Computed values

- surface decomposition of SiClF$_{3}$* to SiClF$_{2}$* + F* on the Si termination of NbSi$_{2}$(10$\bar{1}$2): harmonic transition-state theory on optB88-vdW//rev-vdW-DF2 (remark: the same calculation in rev-vdW-DF2 missed its lab check on barriers) log10 of the forward rate constant in s⁻¹ (200 °C) 4.3, log10 of the forward rate constant in s⁻¹ (300 °C) 5.6, log10 of the forward rate constant in s⁻¹ (400 °C) 6.5, log10 of the backward rate constant in s⁻¹ (300 °C, per site at unit coverages) 3.2, log10 of the reaction probability per collision from the gas (300 °C) -7.2
- surface dissociation step CH$_{2}$CCCHCHC* + * → CHCCCHCHC* + H* on Al/Ir-terminated IrAl(110): harmonic transition-state theory on RPBE//rev-vdW-DF2 log10 of the forward rate constant in s⁻¹ (200 °C) 0.7, log10 of the forward rate constant in s⁻¹ (300 °C) 2.9, log10 of the forward rate constant in s⁻¹ (400 °C) 4.5, log10 of the backward rate constant in s⁻¹ (300 °C, per site at unit coverages) 3.0
- reaction Ru(EtCp)(dmpd)* + O* → Ru(CH3C(CH)CHC(CH2)CH3)(EtCp)* + OH* on Ru(0001) precovered with 7.5 O per nm², 1.59 nm² cell, dmpd: 2,4-dimethylpentadienyl: harmonic transition-state theory on RPBE//rev-vdW-DF2 (remark: may be too fast, as any rise to the separated fragments isn't counted) log10 of the forward rate constant in s⁻¹ (200 °C, per site at unit coverages) 3.6, log10 of the forward rate constant in s⁻¹ (300 °C, per site at unit coverages) 5.3, log10 of the forward rate constant in s⁻¹ (400 °C, per site at unit coverages) 6.5
- reaction AlCpI2* → AlI2* + (Cp)* on Al-terminated θ-CuAl2(001): harmonic transition-state theory on r2SCAN+rVV10//rev-vdW-DF2 (remark: the same calculation in rev-vdW-DF2 missed its lab check on barriers; an adsorbate has partly split) log10 of the forward rate constant in s⁻¹ (200 °C) 5.9, log10 of the forward rate constant in s⁻¹ (300 °C) 6.7, log10 of the forward rate constant in s⁻¹ (400 °C) 7.3
- the reaction WH2Cp2* + H* → WHCp2* + H2* on W(110): harmonic transition-state theory on optB88-vdW//rev-vdW-DF2 (remark: the same calculation in rev-vdW-DF2 missed its lab check on barriers; the barrier may be far too high, as the path may not begin at the reactant's lowest pose) log10 of the forward rate constant in s⁻¹ (200 °C, per site at unit coverages) -42.5, log10 of the forward rate constant in s⁻¹ (300 °C, per site at unit coverages) -32.4, log10 of the forward rate constant in s⁻¹ (400 °C, per site at unit coverages) -25.2, log10 of the backward rate constant in s⁻¹ (300 °C, per site at unit coverages) -25.9
- elementary step C$_{2}$H$_{4}$* → CH$_{2}$CH* + H* on β-Mo$_{2}$N(001) (Mo/N termination): harmonic transition-state theory on r2SCAN+rVV10//rev-vdW-DF2 (remark: the same calculation in rev-vdW-DF2 missed its lab check on barriers) log10 of the forward rate constant in s⁻¹ (200 °C) 7.5, log10 of the forward rate constant in s⁻¹ (300 °C) 8.5, log10 of the forward rate constant in s⁻¹ (400 °C) 9.2, log10 of the backward rate constant in s⁻¹ (300 °C, per site at unit coverages) 7.3, log10 of the reaction probability per collision from the gas (300 °C) 0.0
- the reaction MoOCl4* → MoCl4* + O* on Mo(110) precovered with 5.3 Cl per nm², 1.12 nm² cell: harmonic transition-state theory on optB88-vdW//rev-vdW-DF2 (remark: the same calculation in rev-vdW-DF2 missed its lab check on clean surfaces' barriers; the layer rearranges into a higher form than its reference, and a lower one may exist; it may split as it lands; the saddle has no imaginary mode on a rigid slab; the barrier may be too low, as DFT didn't follow the whole path) log10 of the forward rate constant in s⁻¹ (200 °C) 7.8, log10 of the forward rate constant in s⁻¹ (300 °C) 8.6, log10 of the forward rate constant in s⁻¹ (400 °C) 9.2, log10 of the backward rate constant in s⁻¹ (300 °C, per site at unit coverages) 1.2
- surface decomposition of CH$_{3}$C(CH$_{2}$)CH$_{2}$* to CH$_{3}$C(CH)CH$_{2}$* + H* on the Al termination of RuAl(100): harmonic transition-state theory on RPBE//rev-vdW-DF2 log10 of the forward rate constant in s⁻¹ (200 °C) -0.8, log10 of the forward rate constant in s⁻¹ (300 °C) 1.7, log10 of the forward rate constant in s⁻¹ (400 °C) 3.4, log10 of the backward rate constant in s⁻¹ (300 °C, per site at unit coverages) 6.5
- the reaction SiCl2I* → SiCl2* + I* on Si-terminated C49-TiSi2(021) (axes a < c < b): harmonic transition-state theory on RPBE//rev-vdW-DF2 (remark: the surface itself rearranges; a bond is so stretched that an adsorbate may be little more than its pieces) log10 of the forward rate constant in s⁻¹ (200 °C) 12.1, log10 of the forward rate constant in s⁻¹ (300 °C) 12.3, log10 of the forward rate constant in s⁻¹ (400 °C) 12.5
- reaction Al(C2H5)2(Cp)* → Al(C2H5)2* + (Cp)* on Al/Sc-terminated Al3Sc(111): harmonic transition-state theory on rev-vdW-DF2 (remark: this method missed its lab check on barriers) log10 of the forward rate constant in s⁻¹ (200 °C) 11.4, log10 of the forward rate constant in s⁻¹ (300 °C) 11.8, log10 of the forward rate constant in s⁻¹ (400 °C) 12.0, log10 of the backward rate constant in s⁻¹ (300 °C, per site at unit coverages) 2.1, log10 of the reaction probability per collision from the gas (300 °C) 0.0
- N-transfer step from adsorbed NHN to the Cu(111) surface, NHN* → NH* + N*: harmonic transition-state theory on optB88-vdW//rev-vdW-DF2 (remark: the same calculation in rev-vdW-DF2 missed its lab check on barriers) log10 of the forward rate constant in s⁻¹ (200 °C) -0.8, log10 of the forward rate constant in s⁻¹ (300 °C) 1.4, log10 of the forward rate constant in s⁻¹ (400 °C) 3.0, log10 of the backward rate constant in s⁻¹ (300 °C, per site at unit coverages) 2.3
- acac_ad + NH$_{3}$_ad → Hacac_ad + NH$_{2}$_ad on the (211) surface of Ir, Hacac: acetylacetone (enol), acac: acetylacetonate: harmonic transition-state theory on RPBE//rev-vdW-DF2 (remark: the barrier may be too low, as DFT didn't follow the whole path) log10 of the forward rate constant in s⁻¹ (200 °C, per site at unit coverages) 1.6, log10 of the forward rate constant in s⁻¹ (300 °C, per site at unit coverages) 3.5, log10 of the forward rate constant in s⁻¹ (400 °C, per site at unit coverages) 4.9, log10 of the backward rate constant in s⁻¹ (300 °C, per site at unit coverages) 5.9
- H-transfer step from adsorbed CH$_{3}$N(CH$_{3}$)CH$_{2}$CN(CH$_{3}$)CH$_{3}$ to the Ni(111) surface, CH$_{3}$N(CH$_{3}$)CH$_{2}$CN(CH$_{3}$)CH$_{3}$* → CH$_{3}$N(CH$_{2}$)CH$_{2}$CN(CH$_{3}$)CH$_{3}$* + H*: harmonic transition-state theory on RPBE//rev-vdW-DF2 log10 of the forward rate constant in s⁻¹ (200 °C) 4.3, log10 of the forward rate constant in s⁻¹ (300 °C) 5.8, log10 of the forward rate constant in s⁻¹ (400 °C) 6.9, log10 of the backward rate constant in s⁻¹ (300 °C, per site at unit coverages) 5.8
- reaction Ni(dmap)2* → Ni(CH3N(CH3)CH2C(CH3)O)(dmap)* + H* on Si-terminated NiSi2(111), dmap: 1-dimethylamino-2-propoxide: harmonic transition-state theory on r2SCAN+rVV10//rev-vdW-DF2 (remark: the same calculation in rev-vdW-DF2 missed its lab check on barriers; only an estimate, as no saddle converged) log10 of the forward rate constant in s⁻¹ (200 °C) 11.4, log10 of the forward rate constant in s⁻¹ (300 °C) 11.9, log10 of the forward rate constant in s⁻¹ (400 °C) 12.3, log10 of the backward rate constant in s⁻¹ (300 °C, per site at unit coverages) -3.4, log10 of the reaction probability per collision from the gas (300 °C) 0.0
- reaction tmm* → CH2C(CH)CH2* + H* on Ru/Si-terminated CsCl-type RuSi(110), tmm: trimethylenemethane: harmonic transition-state theory on rev-vdW-DF2 (remark: this method missed its lab check on barriers) log10 of the forward rate constant in s⁻¹ (200 °C) 2.5, log10 of the forward rate constant in s⁻¹ (300 °C) 4.3, log10 of the forward rate constant in s⁻¹ (400 °C) 5.5, log10 of the backward rate constant in s⁻¹ (300 °C, per site at unit coverages) 8.3
- surface dissociation step AlH$_{2}$F* + * → AlHF* + H* on Al/Rh-terminated RhAl(110): harmonic transition-state theory on optB88-vdW//rev-vdW-DF2 (remark: the same calculation in rev-vdW-DF2 missed its lab check on barriers) log10 of the forward rate constant in s⁻¹ (200 °C) 12.9, log10 of the forward rate constant in s⁻¹ (300 °C) 12.9, log10 of the forward rate constant in s⁻¹ (400 °C) 12.9, log10 of the reaction probability per collision from the gas (300 °C) 0.0
- Ti(NH)Cl2* dissociation to TiNCl2* + H* on the TiN(100) surface exposing both N and Ti: harmonic transition-state theory on optB88-vdW//rev-vdW-DF2 (remark: the same calculation in rev-vdW-DF2 missed its lab check on barriers) log10 of the forward rate constant in s⁻¹ (200 °C) -0.2, log10 of the forward rate constant in s⁻¹ (300 °C) 1.9, log10 of the forward rate constant in s⁻¹ (400 °C) 3.5, log10 of the backward rate constant in s⁻¹ (300 °C, per site at unit coverages) 7.1
- the reaction cyclo[C(CHCH3)CHCHCHCH]* + O* → cyclo[C(CHCH2)CHCHCHCH]* + OH* on Rh(211): harmonic transition-state theory on RPBE//rev-vdW-DF2 log10 of the forward rate constant in s⁻¹ (200 °C, per site at unit coverages) -0.9, log10 of the forward rate constant in s⁻¹ (300 °C, per site at unit coverages) 1.4, log10 of the forward rate constant in s⁻¹ (400 °C, per site at unit coverages) 3.0, log10 of the backward rate constant in s⁻¹ (300 °C, per site at unit coverages) -2.7
- CH$_{2}$C* -> CHC* + H* on δ-Ni$_{2}$Si(100) with Ni termination, in the b < a < c setting: harmonic transition-state theory on RPBE//rev-vdW-DF2 log10 of the forward rate constant in s⁻¹ (200 °C) 2.7, log10 of the forward rate constant in s⁻¹ (300 °C) 4.7, log10 of the forward rate constant in s⁻¹ (400 °C) 6.1, log10 of the backward rate constant in s⁻¹ (300 °C, per site at unit coverages) 7.8
- surface dissociation step Al(CH$_{2}$CHCH$_{2}$)I* + * → Al(CH$_{2}$CHCH$_{2}$)* + I* on Al/Co-terminated CoAl(110): harmonic transition-state theory on rev-vdW-DF2 (remark: this method missed its lab check on barriers) log10 of the forward rate constant in s⁻¹ (200 °C) 11.3, log10 of the forward rate constant in s⁻¹ (300 °C) 11.5, log10 of the forward rate constant in s⁻¹ (400 °C) 11.6, log10 of the backward rate constant in s⁻¹ (300 °C, per site at unit coverages) 7.8
- surface step Hf(NH$_{2}$)I* + H* → Hf(NH$_{2}$)* + HI* on the Hf/N-terminated (100) face of HfN: harmonic transition-state theory on RPBE//rev-vdW-DF2 (remark: the program warned about an electronic state; close to its periodic image, so may depend on the cell's size; freeing the products takes more than this barrier; probably too high; only an estimate, as no saddle converged; a reactant or product has no intact minimum) log10 of the forward rate constant in s⁻¹ (200 °C, per site at unit coverages) -15.9, log10 of the forward rate constant in s⁻¹ (300 °C, per site at unit coverages) -10.7, log10 of the forward rate constant in s⁻¹ (400 °C, per site at unit coverages) -7.0
- MoSi2(10-11) surface reaction CH2C(C)N* → CH2CC* + N* (hexagonal crystal structure, Si-terminated slab): harmonic transition-state theory on rev-vdW-DF2 (remark: this method missed its lab check on barriers) log10 of the forward rate constant in s⁻¹ (200 °C) -2.0, log10 of the forward rate constant in s⁻¹ (300 °C) 0.7, log10 of the forward rate constant in s⁻¹ (400 °C) 2.7, log10 of the backward rate constant in s⁻¹ (300 °C, per site at unit coverages) 6.5
- reaction Ni(CH3C(CH2)CH3)Cl* → NiCl* + CH3C(CH2)CH3* on Al/Ni-terminated NiAl(110): harmonic transition-state theory on r2SCAN+rVV10//rev-vdW-DF2 (remark: the same calculation in rev-vdW-DF2 missed its lab check on barriers; only an estimate, as no saddle converged) log10 of the forward rate constant in s⁻¹ (200 °C) -0.5, log10 of the forward rate constant in s⁻¹ (300 °C) 1.9, log10 of the forward rate constant in s⁻¹ (400 °C) 3.6, log10 of the backward rate constant in s⁻¹ (300 °C, per site at unit coverages) 8.1
- the reaction Al(N(CH3)2)Br2* → Al(N(CH3)2)Br* + Br* on Al-terminated γ-TiAl(110): harmonic transition-state theory on rev-vdW-DF2 (remark: this method missed its lab check on barriers) log10 of the forward rate constant in s⁻¹ (200 °C) 11.0, log10 of the forward rate constant in s⁻¹ (300 °C) 11.3, log10 of the forward rate constant in s⁻¹ (400 °C) 11.5, log10 of the backward rate constant in s⁻¹ (300 °C, per site at unit coverages) 11.6, log10 of the reaction probability per collision from the gas (300 °C) 0.0
- surface decomposition of SiBrN(CH$_{3}$)$_{2}$* to SiN(CH$_{3}$)$_{2}$* + Br* on the Si termination of Mo$_{3}$Si(110): harmonic transition-state theory on RPBE//rev-vdW-DF2 log10 of the forward rate constant in s⁻¹ (200 °C) 11.1, log10 of the forward rate constant in s⁻¹ (300 °C) 11.6, log10 of the forward rate constant in s⁻¹ (400 °C) 12.0, log10 of the backward rate constant in s⁻¹ (300 °C, per site at unit coverages) 13.1
- reaction ZrCp2* + H* → Zr(Cp)* + CpH* on Si-terminated ZrSi2(021) (axes c < a < b): harmonic transition-state theory on optB88-vdW//rev-vdW-DF2 (remark: the same calculation in rev-vdW-DF2 missed its lab check on barriers; the path may rise further; only an estimate, as no saddle converged) log10 of the forward rate constant in s⁻¹ (200 °C, per site at unit coverages) -5.1, log10 of the forward rate constant in s⁻¹ (300 °C, per site at unit coverages) -1.7, log10 of the forward rate constant in s⁻¹ (400 °C, per site at unit coverages) 0.7, log10 of the backward rate constant in s⁻¹ (300 °C, per site at unit coverages) -1.6
- surface decomposition of SiI$_{2}$N(CH$_{3}$)$_{2}$* to SiIN(CH$_{3}$)$_{2}$* + I* on the Si termination of TaSi$_{2}$(10$\bar{1}$2): harmonic transition-state theory on rev-vdW-DF2 (remark: this method missed its lab check on barriers) log10 of the forward rate constant in s⁻¹ (200 °C) 9.7, log10 of the forward rate constant in s⁻¹ (300 °C) 10.2, log10 of the forward rate constant in s⁻¹ (400 °C) 10.6
- cyclo[CH(SiH)CHCHCHCH]* + * → cyclo[CH(Si)CHCHCHCH]* + H* on CoSi(100) (Co/Si-terminated): harmonic transition-state theory on optB88-vdW//rev-vdW-DF2 (remark: the same calculation in rev-vdW-DF2 missed its lab check on barriers) log10 of the forward rate constant in s⁻¹ (200 °C) 10.4, log10 of the forward rate constant in s⁻¹ (300 °C) 10.9, log10 of the forward rate constant in s⁻¹ (400 °C) 11.3